Calculated properties

r2SCAN gives PbPa2MoO8 (lead protactinium molybdenum oxide) [Cmmm, no. 65] a distance to the next valence band of its spin of 0.03 eV.